Calculated properties

GGA-PBE run on trigonal CaTiO₂Te(11-20) [P3m1], 7.3 Å thick film finished: conduction band minimum below the vacuum level = 3.30 eV
SevenNet-l3i5 (machine-learned potential) run on monoclinic PtPdCu₂(0 1 0) [C2/m], 5.5 Å thick film finished: surface formation energy = 1.66 J/m²
PBE+D3(BJ) run on trigonal TiS₂ [P-3m1], phosphorus-on-sulfur substitution (P_{S}), 1-in-18 replacement finished: DOS near E_F (about ±0.4 eV) = 0.241 states/eV per atom
MACE-MPA-0 (machine-learned potential) run on monoclinic SnSi₅Ge₆ [Pm], neutral vacancy on the silicon sublattice (V_{Si}) (site 5 of 5), pure-element reservoirs, 24-atom supercell finished: E_form = 1.81 eV